Task: estimate the rev-vdW-DF2 result for the tetragonal Nb2VSi2 (100) surface (P4/mbm, no. 127) (13.0 Å slab).
Answer: density of states within about 0.2 eV of the Fermi level 0.737 states/eV per atom

Task: estimate the r2SCAN meta-GGA result for the tetragonal WCr8 (110) surface (I4/mmm, no. 139) (12.1 Å slab).
Answer: density of states within about 0.2 eV of the Fermi level 0.836 states/eV per atom

Q: What does DFT-LDA give for the tetragonal ScHfRhZn (110) surface (P4mm, no. 99) (4.6 Å slab)?
A: The density of states within about 0.2 eV of the Fermi level is 0.963 states/eV per atom.

Q: What does r2SCAN meta-GGA give for a slab cut parallel to the (110) plane of ThAu2In (approx. thickness 12 Å, Hg instead of the outermost Au) (remark: doubtful)?
A: The density of states within about 0.2 eV of the Fermi level is 0.491 states/eV per atom.